Simulation summary

We ran DFT-r2SCAN on Sr incorporated on the Sc sublattice in Al7N8Sc in Cm (ordered phase of the alloy) and found that its Bader charge of the Sr atom in charge state -1 is 1.37 e.